formula  symmetry  theory  fundamental gap from vertex-corrected quasiparticle self-consistent GW [eV]  minimum vertical gap E_g,dir at the vertex-corrected QSGW level [eV]
K2Se3  Cmc2_1  QSGW with the vertex  2.28  2.39
LiBC  P63/mmc  QSGW with the vertex  1.86  2.18